Simulation summary

Task: estimate the EV93 result for the (001) surface of Cd3O2Cl2 [P21/c] (6.0 Å film).
Answer: E_vac − E_VBM 6.04 eV

Task: estimate the HISS result for a neutral Mn vacancy in a sheet of Ca2MnI6 (36-atom cell).
Answer: E_vac − E_VBM 7.34 eV

Q: What does HSE12 give for RbCa₂Cl₅(100) surface [Immm, orthorhombic] (film 8.4 angstroms in thickness)?
A: The E_vac − E_VBM is 7.80 eV.

Task: estimate the DFT-PBEsol result for the neutral Sb_In defect in a sheet of InSbSe₃ (35-site supercell) (remark: doubtful).
Answer: E_vac − E_VBM 5.31 eV

Q: What does DFT (r2SCAN) give for BaCaZnAs₂(110) surface [Cmc2₁, orthorhombic] (film 8.4 angstroms in thickness)?
A: The E_vac − E_VBM is 3.11 eV.

Q: What does HISS+SOC give for a thin (010)-oriented layer of Rb₂AgNbS₄ (roughly 14 angstroms thick)?
A: The E_vac − E_VBM is 5.75 eV.

Task: estimate the DFT-PBEsol result for a nanosheet of In₂SSe₂.
Answer: E_vac − E_VBM 6.12 eV

Q: What does BEEF-vdW give for the (100) surface of MgZn4Se5 [I-4] (9.0 Å film)?
A: The E_vac − E_VBM is 5.91 eV.

Q: What does SCAN+rVV10 give for YHOS(010) surface [P2₁/m, monoclinic] (film 5.8 angstroms in thickness)?
A: The E_vac − E_VBM is 5.04 eV.

Q: What does hybrid DFT (HSE06) give for the (010) surface of Hg3Se2Te [Cc] (13.3 Å film)?
A: The E_vac − E_VBM is 5.52 eV.

Task: estimate the hybrid DFT (HSE06) result for MgTiO₃(100) surface [P1̄, triclinic] (film 15.1 angstroms in thickness).
Answer: E_vac − E_VBM 6.54 eV

Q: What does hybrid DFT (HSE06) give for NaCdAs(110) surface [F4̄3m, cubic] (film 18.4 angstroms in thickness)?
A: The E_vac − E_VBM is 3.92 eV.

Q: What does PBEsol+D3 give for BaCF(010) surface [C2/m, monoclinic] (film 10.8 angstroms in thickness)?
A: The E_vac − E_VBM is 3.69 eV.

Q: What does HSEsol give for CsI₂Br(001) surface [Pnma, orthorhombic] (film 9.7 angstroms in thickness)?
A: The E_vac − E_VBM is 6.69 eV.

Task: estimate the HSEsol result for the (001) surface of SrPo [Fm-3m] (10.1 Å film).
Answer: E_vac − E_VBM 4.80 eV

Q: What does r2SCAN+rVV10 give for the (100) surface of VBiO3 [Pnma] (5.6 Å film)?
A: The E_vac − E_VBM is 3.86 eV.

Q: What does WC give for CsSnSb(112̄0) surface [P6₃mc, hexagonal] (film 6.7 angstroms in thickness)?
A: The E_vac − E_VBM is 2.55 eV.

Q: What does hybrid DFT (HSE06) give for InAl₂P₂Sb(010) surface [Imm2, orthorhombic] (film 12.4 angstroms in thickness)?
A: The E_vac − E_VBM is 4.80 eV.

Q: What does DFT-PBEsol give for Cs₂SrZn₂Se₄(010) surface [C2/m, monoclinic] (film 8.4 angstroms in thickness)?
A: The E_vac − E_VBM is 4.04 eV.

Q: What does hybrid DFT (HSE06) give for Cd₂ZnTe₃(100) surface [C2, monoclinic] (film 13.5 angstroms in thickness)?
A: The E_vac − E_VBM is 5.76 eV.

Task: estimate the rev-vdW-DF2 result for AlP₃(101̄1) surface [R3̄m, rhombohedral] (film 10.2 angstroms in thickness).
Answer: E_vac − E_VBM 4.85 eV

Task: estimate the BEEF-vdW result for LiBaInCl₆(112̄0) surface [P312, trigonal] (film 6.6 angstroms in thickness).
Answer: E_vac − E_VBM 7.62 eV

Q: What does DFT (LDA) give for Li₂O(001) surface [P4₂/mnm, tetragonal] (film 18.4 angstroms in thickness)?
A: The E_vac − E_VBM is 5.23 eV.

Task: estimate the DFT-PBEsol result for InAlS₂(100) surface [C2, monoclinic] (film 5.0 angstroms in thickness).
Answer: E_vac − E_VBM 5.62 eV